{"formula": "β-Si3N4(0001) (OH: 6.0 nm⁻², NH: 6.0 nm⁻²)", "case": "etch step (*N)Si(OH)3 + H2O(g) + H2O(g) → *NH + H2O(g) + Si(OH)4(g) (H2O breaking the last Si-N back bond, with a second H2O as the proton's relay; once the site has reacted with 2 H2O), cell area 1.50 nm²", "xc": "RPBE//r2SCAN+rVV10", "remark": "not checked against measurements; the reference surface relaxed to a lower form; the surface is metastable, as it has a lower form", "E_coads (both molecules before reaction, negative when bound) [eV]": -0.54, "reaction energy ΔEr (free reactants → free products) [eV]": -0.74, "reaction energy from separated reactants to adsorbed products [eV]": -0.91, "product desorption energy (total for both gas molecules) [eV]": 0.16}
{"formula": "H-covered Ge(110) with one adatom bound to each topmost Ge", "case": "etch step (*Ge)(*GeH)GeF2 + HF(g) + HF(g) → (*GeH)GeF3 + *GeH + HF(g) (HF breaking the Ge-Ge back bond, with a second HF as the proton's relay; once the site has reacted with 1 HF), cell area 1.36 nm²", "xc": "HSE06-D3(BJ)//r2SCAN+rVV10", "remark": "not checked against measurements", "E_coads (both molecules before reaction, negative when bound) [eV]": -0.84, "reaction energy ΔEr (free reactants → free products) [eV]": -0.44, "reaction energy from separated reactants to adsorbed products [eV]": -0.74, "desorption energy E_des of the volatile product [eV]": 0.30}
{"formula": "α-cristobalite SiO2(101) with 4.9 single silanols per nm²", "case": "etch step (*O)3SiF + HF(g) + HF(g) → (*O)2SiF2 + *OH + HF(g) (HF breaking the Si-O back bond, with a second HF as the proton's relay), 1.63 nm² cell", "xc": "ωB97M-V//r2SCAN+rVV10", "remark": "not checked against measurements", "E_coads of both molecules before reaction (negative if bound) [eV]": -1.14, "reaction energy ΔE = E(separated products) − E(separated reactants) [eV]": 0.12, "reaction energy from the separated reactants to the separated products, at the best site found [eV]": -0.42, "reaction energy from the separated reactants to the adsorbed products, before desorption [eV]": -0.25}